DFT results

ordered Ti0.75Zr0.25O2 (space group P-4m2, no. 115) by PBE0 => calculated band gap 4.67 eV
Al5Ta (space group P6_322, no. 182) by GGA-PBE => calculated band gap 0.00 eV
cubic antiperovskite Ca3NBi by PBE0@PBE => calculated band gap 1.92 eV
zirconium diselenide (space group P4_2/nmc, no. 137) by GW (G₀W₀@PBE) => calculated band gap 0.99 eV [observed: ZrSe2 (C6 (CdI2 type), P-3m1): optical gap 1.2 eV (298 K)]
Ba2CuB6O12 (space group R-3) by GGA-PBEsol => calculated band gap 0.00 eV
AgBiO3 (space group R-3) by PBE+D3 => calculated band gap 0.00 eV [observed: optical gap 0.8 eV (diffuse reflectance)]
ordered Mg0.25Cd0.25Zn0.5S (space group Amm2, no. 38) by revPBE => calculated band gap 2.01 eV
SnSi3O8 (space group P2/m) by GW (G₀W₀@PBE) => calculated band gap 4.95 eV